Computed values

## Ga2PSb, (010) film, about 7 Å thick ({11-20} on the underlying hexagonal axes)
HSE results
calculated band-gap energy: 0.00 eV

## TiW2 (space group I4/mmm, no. 139), (001) face, slab thickness = 4.7 Å
r²SCAN results
surface formation energy: 4.20 J/m2

## Ta2NbSbO10 (space group Pm)
GGA-PBEsol results
mean Nb–neighbor distance (5 nearest neighbors): 1.920 Å
mean Sb–neighbor distance (5 nearest neighbors): 1.944 Å

## ScRuGa5 (space group P4/mmm, no. 123), neutral interstitial O, 28-site supercell, all Δμ = 0 relative to the elemental phases
GGA-PBEsol results
formation energy E_f: -2.27 eV

## Rb5H3Cl2 (space group C2/m), (100) surface, 12.5 Å film
optB88-vdW results
conduction band minimum below the vacuum level: 0.64 eV

## Zr10IrSb5 (space group C2, no. 5), Ta at the Zr position (site 4 of 6), 1 out of 20
PET-MAD-S 1.6 (machine-learned potential) results
substitutional energy: 1.30 eV

## Ta3Nb2C5 (space group Immm, no. 71)
GGA-PBEsol results
DOS near EF (about ±0.2 eV): 0.327 states/eV per atom

## Cd3Al2GaBi3Te3 (space group Cm, no. 8)
GGA-PBEsol results
bulk modulus: 42 GPa

## MgBiO3 (space group R-3, no. 148), neutral interstitial Li, 70-site supercell, all Δμ = 0 relative to the elemental phases
SOGGA results
remark: doubtful: it includes the strain energy of another functional's geometry
formation energy E_f: -1.77 eV

## D019 WIr3 (space group P63/mmc, no. 194)
HSE results
DOS near EF (about ±0.4 eV): 0.409 states/eV per atom

## MgCd3Se4 (space group P-43m)
vdW-DF3-opt1 results
reciprocal of the direction-averaged inverse hole effective mass: 0.241 m₀

## Sc4Ir3 (space group R-3m, no. 166), Ti at the Sc position (7-fold site), 1 out of 16
r²SCAN results
unit-cell parameter a: 4.499 Å
c-axis lattice parameter: 22.09 Å
average distance from the dopant site to its 7 nearest neighbors: 2.685 Å
relative variation of the volume per atom: -0.819 %

## AuAl (space group I4/mcm, no. 140), (101) face, slab thickness = 10.5 Å
HSE03+SOC results
calculated band-gap energy: 0.00 eV
observed: bulk AuAl (phase not stated): band gap = 0 eV (metallic, no gap)

## Ta2Al3 (space group Fdd2, no. 43), (100) face, slab thickness = 4.6 Å
GGA-PBEsol results
surface formation energy: 1.85 J/m2

## Zr4Zn3Al (space group P4/mmm, no. 123), (110) face, slab thickness = 8.6 Å
HSE results
workfunction: 3.85 eV

## Pb5CdS6 (space group C2/m)
r²SCAN results
unit-cell parameter a: 7.242 Å
b: 12.45 Å
c-axis lattice parameter: 7.242 Å
mass density: 7.237 g/cm^3
mean nearest-neighbour (NN) spacing: 2.836 Å
lattice angle β of the conventional cell: 109.6 °

## CaSiSeO6 (space group P312)
MACE-MPA-0 (machine-learned potential) results
average volume per atom: 11.5 Å3/atom

## TaNb4CN4 (space group I4mm, no. 107)
SevenNet-l3i5 (machine-learned potential) results
remark: without LO-TO splitting
top zone-centre optical mode: 593 cm-1

## Zr2Ni4AlSb (space group C2/m)
HISS results
DOS near EF (about ±0.4 eV): 0.369 states/eV per atom

## elpasolite Rb2NaCrF6
HSE results
calculated band-gap energy: 5.84 eV

## Hf2ZrTi2S10 (space group P3m1, no. 156), Br at the S position (site 8 of 10), 1 out of 30
r²SCAN+rVV10 results
unit-cell parameter a: 3.559 Å
c-axis lattice parameter: 29.18 Å
average distance from the dopant site to its 3 nearest neighbors: 2.779 Å
relative variation of the volume per atom: 0.320 %

## RhAsTe (space group P21/c, no. 14), (010) face, slab thickness = 12.3 Å
HSE results
remark: doubtful: this k-mesh is coarse for a metal
conduction band minimum below the vacuum level: 4.64 eV

## La3BiSe2 (space group P-3m1, no. 164), (10-10) face, slab thickness = 15.2 Å
SCAN+rVV10 results
workfunction: 3.04 eV

## Rb2HOCl (space group P21/m, no. 11), (100) face, slab thickness = 12.5 Å
sX-LDA results
remark: doubtful: it includes the strain energy of another functional's geometry
surface formation energy: 0.25 J/m2